{"compound": "monoclinic Mo₄MgCa₃O₁₆", "space_group": "C2, #5", "method": "DFT-PBEsol", "remark": "doubtful", "harmonic average of the effective mass of holes over crystal directions [m_0]": 3.003}